Calculated properties

DFT-r2SCAN run on ScCoIn in Cmcm finished: spin wave stiffness = 670 meV Å², exchange stiffness = 5.9 pJ/m
r2SCAN + SOC run on Cr5KO8 in C2/m finished: magnetic anisotropy constant = 0.017 MJ/m³, magnetic anisotropy energy = 0.0034 meV per magnetic atom
r2SCAN with HSE06 band edges run on CuNbO3 in P21/c, substitutional W impurity at the Nb site (remark: further charges may be stable) finished: transition level above valence band (+1/0) = 1.75 eV, transition level below conduction band (+1/0) = 0.07 eV
r2SCAN + SOC run on Ni2PdPt in Pmmm finished: orbital moments (spins along c, Ni) = 0.041 μB, orbital moments (spins along c, Pt) = 0.119 μB, orbital moments (spins along a, Ni) = 0.044 μB, orbital moments (spins along a, Pd) = 0.010 μB
DFT-r2SCAN run on PtSSi in Pca21 finished: hole polaron mass = 0.49 m_e
r2SCAN + SOC run on V4FeGe3 in I4/mcm finished: orbital moments (spins along c, Fe) = 0.066 μB, orbital moments (spins along a, Fe) = 0.056 μB
DFT-r2SCAN run on Sr2Cu3AuSn4 in P-4m2, 197Au Mössbauer spectrum finished: quadrupole splitting (Au) = -0.31 mm/s, field gradient Vzz (Au) = -2.88 ×10²¹ V/m², field gradient's asymmetry (Au) = 0.00
DFT-r2SCAN run on Cu3Ga2Ti3 in Pmmm finished: spin wave stiffness = 139 meV Å², exchange stiffness = 0.83 pJ/m
r2SCAN+rVV10 with HSE06 band edges run on Bi2O2Te (103)/BaMg2P2 (0001) interface finished: conduction offset (film less substrate) = -1.45 eV
DFT-r2SCAN run on V2FeAl in I4/mmm finished: Curie Weiss temperature = -19 K
r2SCAN shifted to the HSE06 gap run on O8P2RuTl in R-3 finished: onset of direct absorption at 10 per μm = 1.85 eV
r2SCAN+rVV10 run on AsMgPSn in I212121 finished: rms displacement along one axis at 298 K (Mg) = 0.117 Å, rms displacement along one axis at 298 K (Sn) = 0.100 Å, rms displacement along one axis at 298 K (As) = 0.103 Å, rms displacement along one axis at 298 K (P) = 0.102 Å
DFT-r2SCAN run on AuCoZr4 in P4/mmm finished: quadrupole coupling size (Au) = 242 MHz, highest NQR line (Au) = 121 MHz
DFT-r2SCAN run on Cl2F4IrRb2 in C2/m finished: quadrupole coupling size (Ir) = 819 MHz, highest NQR line (Ir) = 410 MHz
DFT-r2SCAN run on IrNbPtV in Pmmm finished: field gradient Vzz (Ir) = -4.69 ×10²¹ V/m², field gradient's asymmetry (Ir) = 0.02, quadrupole coupling size (Ir) = 92.5 MHz, highest NQR line (Ir) = 46.3 MHz
r2SCAN+U+rVV10 run on Br6HgKMn in P-31c finished: field gradient Vzz (Hg) = 1.08 ×10²¹ V/m², field gradient's asymmetry (Hg) = 0.00
DFT-r2SCAN run on YZr deposited on SiO2 (remark: a learned potential made the glass; the effective work function missed its lab check) finished: unrelaxed work of separation = 2.294 J/m²
DFT-r2SCAN run on Lu2Mo4O15 in P21/c finished: electron polaron mass = 13 m_e
r2SCAN+rVV10 run on WSi2N4/Bi2Se3 bilayer (remark: unreliable, as it has next to no gap) finished: interface dipole = -0.152 eV
DFT-r2SCAN run on Ga3IrRh2Ti3 in P-62m, 193Ir Mössbauer parameters finished: quadrupole splitting (Ir) = 1.78 mm/s, field gradient Vzz (Ir) = 11.5 ×10²¹ V/m², field gradient's asymmetry (Ir) = 0.04
DFT-r2SCAN run on Ag2AuMg2Sc2Tl in P-4m2 finished: field gradient's asymmetry (Mg) = 0.05
r2SCAN with HSE06 band edges run on silver tantalate in R-3c, substitutional W impurity at the Ta site, μi fixed by the host's decomposition phases (remark: further charges may be stable) finished: formation energy with Fermi level in mid gap = 0.44 eV
r2SCAN with HSE06 band edges run on Al2As2Ga2O9 in Pbam, substitutional vanadium impurity at the As site finished: transition level above valence band (-1/-2) = 4.04 eV, transition level below conduction band (-1/-2) = 0.96 eV
r2SCAN+rVV10 run on CsRb2AuO2 in Pnma finished: field gradient Vzz (Au) = -58.4 ×10²¹ V/m², field gradient's asymmetry (Au) = 0.00, quadrupole coupling size (Au) = 772 MHz, highest NQR line (Au) = 386 MHz
DFT-r2SCAN run on potassium lutetium pyrophosphate in P21/c, at 300 kelvin finished: four phonon percent of heat carrying phonons scattering = 17, tunnelling percent of conductivity = 43
DFT-r2SCAN run on δ-alumina trihydrate, at 300 kelvin finished: lattice thermal conductivity = 17 W/(m K), isotopically pure lattice thermal conductivity = 17 W/(m K), heat capacity weighted anharmonic linewidth percent of frequency = 1.2; vs observed: Al(OH)3 (gibbsite, P21/c): thermal conductivity 2.6 W/(m K) (polycrystal, 298 K)
DFT-r2SCAN run on AlBaIrMg2 in P4/mmm finished: magnetic moment = 0.0 μB per atom
HSE06 + SOC run on NaZnAs in P4/nmm finished: undoped conductivity over relaxation time (a, 600 K) = 7.4e-05 ×10¹⁸ per Ω m s, undoped conductivity over relaxation time (a, 900 K) = 0.0068 ×10¹⁸ per Ω m s, undoped conductivity over relaxation time (c, 600 K) = 4.3e-05 ×10¹⁸ per Ω m s, undoped conductivity over relaxation time (c, 900 K) = 0.0027 ×10¹⁸ per Ω m s
r2SCAN + SOC run on Fe4CoNi in C2/m finished: magnetic anisotropy energy = 0.025 meV per magnetic atom, magnetic anisotropy field = 0.36 T
r2SCAN+rVV10 with HSE06 band edges run on GaInS3 in Cmc21, S on the In site, defect formation energy minimized over growth conditions finished: formation energy with Fermi level at valence band top (charge +1) = 0.80 eV
r2SCAN with HSE06 band edges run on B6F2O11Sr3 in P21, native O interstitial finished: transition level above valence band (+2/+1) = 0.13 eV
DFT-r2SCAN run on Lu2O5Ti in Pnma finished: hole polaron mass = 7.4 m_e